With r2SCANh, we obtain for PbLaO₂Cl (space group I4mm) a calculated bandgap of 4.1 eV. Calculations on Sc₂TiO₂S₂ (space group P6₃/mmc) with G₀W₀@r2SCAN yield a lowest direct QP gap from one-shot GW starting from r2SCAN of 0.83 eV and an energy of the minimum direct gap above E_g in r²SCAN-based G₀W₀ of 0.00 eV. With r2SCAN+rVV10, we obtain for LiAg₂AuCl₆ (space group P-1) a V/N of 22 A^3/atom. With r2SCAN+U, we obtain for MgAlCrO₄ (space group P-4m2) a crystal density of 4.01 g/cm³ and a formation energy with respect to competing phases of 2 meV/atom.